{"compound": "SrPdAgGe2", "space_group": "I-4m2", "system": "In substituting for Pd, 1 in 5", "method": "r2SCAN", "density of states within about 0.4 eV of the Fermi level [states/eV per atom]": 0.378}